Computed values

Task: estimate the MACE-MPA-0+D3(BJ) (machine-learned potential) result for C₂₈H₃₂CdO₉ (C2).
Answer: formation energy per atom -0.45 eV per atom

Q: What does HSE06 give for AlBa₃GeSn₂ (Imm2)?
A: The average DOS within approximately ±0.2 eV of the Fermi level is 0.441 states/eV per atom.

Task: estimate the GFN1-xTB (tight binding) result for Pb₄SSeTe₂ (Imma) (+3% shear strain between [010] and [001]).
Answer: E_strain 1.274 meV/atom and tangential stress 0.503 GPa

Q: What does PET-OMat-S (machine-learned potential) give for Cu₈PbPt₆Sn (P1̄) (-0.5% biaxial strain in the (001) plane)?
A: The E_strain is 0.474 meV/atom and the average in-plane stress (σxx + σyy)/2 (tensile > 0) is -1.040 GPa.